DFT results

r2SCAN on HSE06 geometries predicts that Au on Si's site next to N on Si's site in diamond cubic Si in Fd-3m (charge -1, spin 1/2, about Cs symmetry) has an integrated spin density summed over all Au sites of 0.20 electrons, an integrated spin density summed over all N sites of 0.01 electrons and an integrated spin density summed over all Si sites of 0.80 electrons.